Calculated properties

The band of the symmetric C-H stretch of CH2 bonded to C and three Mo (one mode per cell) at the reacting site after the step ZnEt2 → ZnEt* + Et* on pristine Mo(110) slab (simulation cell of 1.1 nm²) was studied in rev-vdW-DF2 (remark: not checked against measurements; the product may have lower forms), where its infrared intensity (per cell, field normal to the surface) equals 0.1 km/mol. The zirconium–zirconium complex (Zr_Hf–Zr_Hf) in monoclinic HfO2 (charge -1, spin 1/2, about C1 symmetry, nucleus: Zr with 7 O at 2.09 to 2.30 Å, part of the defect and with the most spin) was studied in HSE06 (remark: hardly checked against measurements for such a metal; much of the isotropic part may be the PAW potential's error; the isotropic part is numerically unsure by about 3 MHz; the orbital term is left out, and may be large; the isotropic part lacks core polarization), where its isotropic ⁹¹Zr hyperfine coupling a equals 61.3 MHz.